Calculated properties

magnesium impurity at the Σ5 (210)[001] symmetric tilt boundary in fcc aluminum, GB solute coverage = 1.12 atoms nm⁻²
functional: DFT (PBEsol)
remark: the same calculation in r2SCAN missed its lab check
segregation energy at the most stable site, relative to the most stable site in bulk Al (negative = bound): -0.33 eV